Calculated properties

DFT-PBEsol gives the band of the antisymmetric C-H stretch of CH2 bonded to two C (mixed with the antisymmetric C-H stretch of CH2 bonded to C and Si; antisymmetric C-H stretch of CH3 bonded to C; one mode per cell) at the reacting site after the step O-H* + O-Si(nPr)Cl2* → (O)2Si(nPr)Cl* + HCl (earlier: Si(nPr)Cl3 binds at O-H and loses Cl as HCl) on amorphous SiO₂ with 4.1 OH/nm² (1.5 nm² cell) (remark: not checked against measurements; one small patch, and a learned potential made the glass; the product may have lower forms) an IIR per cell (E ⊥ surface) of 0.1 km/mol.